Simulation summary

Ru4VSc3(110) surface (space group No. 123), slab thickness = 10.9 Å by optB88-vdW (remark: doubtful: it includes the strain energy of another functional's geometry) → E_surf 2.15 J m-2
BiFeBa2O6(110) surface (space group No. 225), slab thickness = 5.8 Å by HSE06 (remark: not the ground state; doubtful: it includes the strain energy of another functional's geometry) → E_surf 0.51 J m-2
Ti2GaC (space group R-3m), (11-20) surface, 4.6 Å film by HSE06 (remark: doubtful: it includes the strain energy of another functional's geometry) → E_surf 2.66 J m-2
SnAg2Y2(100) surface (space group No. 127), slab thickness = 3.8 Å by r²SCAN → E_surf 1.04 J m-2
USbTe(100) surface (space group No. 129), slab thickness = 6.4 Å by MACE-MPA-0 (machine-learned potential) → E_surf 0.85 J m-2
Rh3Ru(100) surface (space group No. 139), slab thickness = 5.7 Å by PET-OMat-S (machine-learned potential) → E_surf 2.63 J m-2
KCsSiH6(110) surface (space group No. 216), slab thickness = 5.7 Å by HSE06 → E_surf 0.13 J m-2
ZnPd5(10-10) surface (space group No. 189), slab thickness = 16.3 Å by HSE06 (remark: doubtful: it includes the strain energy of another functional's geometry) → E_surf 1.57 J m-2